Calculated properties

Crystal  Space group  System  Theory  Remark  Result
β-silicon nitride  P6_3/m  Si-site Re, M_tot = 0 μ_B at q = -3, M_tot = 1 μ_B at q = -4  DFT-HSE06  one charge is never the lowest (negative U); an unsure charge correction; such values missed their lab check  photoluminescence linewidth at 0 K for recombination of a valence-band hole with the defect in charge state -4 0.59 eV
4H-SiC  P63mc  vacancy of C, on the quasi-cubic site of C, net spin 0 μB at charge +2 and 1 μB at charge +1  DFT-r2SCAN  such values missed their lab check  free-to-bound emission linewidth at 0 K (electron capture in charge state +2) 0.36 eV; photoluminescence linewidth at 0 K for recombination of a valence-band hole with the defect in charge state +1 0.41 eV
wurtzite GaN  P63mc  B on Ga's site next to a vacancy of Ga, net spin 3 μB at charge 0 and 2 μB at charge -1, in a metastable form at charge -1  DFT-r2SCAN  the spin is unsure; such values missed their lab check  free-to-bound emission linewidth at 0 K (electron capture in charge state 0) 0.30 eV; photoluminescence linewidth at 0 K for recombination of a valence-band hole with the defect in charge state -1 0.34 eV
α-Al2O3  R-3c  Se on O's site, net spin 0 μB at charge +6 and 1 μB at charge +5  DFT-HSE06  it has rearranged away from the named sites; an unsure charge correction; such values missed their lab check  free-to-bound emission linewidth at 0 K (electron capture in charge state +6) 0.77 eV
hafnium oxide  Pca2_1  Hf-site Y, M_tot = 2 μ_B at q = +1, M_tot = 1 μ_B at q = 0  HISS  the same atoms are lower as another defect; such values missed their lab check  free-to-bound emission linewidth at 0 K (electron capture in charge state +1) 0.56 eV
diamond cubic Si  Fd-3m  As on Si's site next to a vacancy of Si, net spin 1 μB at charge 0 and 0 μB at charge -1  DFT-HSE06  the spin is unsure; such values missed their lab check  photoluminescence linewidth at 0 K for recombination of a valence-band hole with the defect in charge state -1 0.07 eV
monoclinic zirconia  -  vacant O site, O site surrounded by 4 Zr atoms averaging 2.21 Å away, m_tot(q = +1) = 1 μB, m_tot(q = 0) = 0 μB, q = +1 not in its ground-state configuration  DFT-HSE06  the host also self-traps holes; such values missed their lab check  photoluminescence linewidth at 0 K for recombination of a valence-band hole with the defect in charge state 0 0.50 eV
germanium  -  substitutional N atom paired with a substitutional Si atom, M_tot = 1 μ_B at q = 0, M_tot = 0 μ_B at q = -1  DFT-HSE06  such values missed their lab check  free-to-bound emission linewidth at 0 K (electron capture in charge state 0) 0.12 eV
β-gallium oxide  C2/m  Ga-site Hg, Ga site, CN = 6 (O), d_avg = 2.00 Å, M = 1 μB (q = 0), 0 μB (q = -1)  DD-r2SCAN  the host also self-traps holes; such values missed their lab check  photoluminescence linewidth at 0 K for recombination of a valence-band hole with the defect in charge state -1 0.45 eV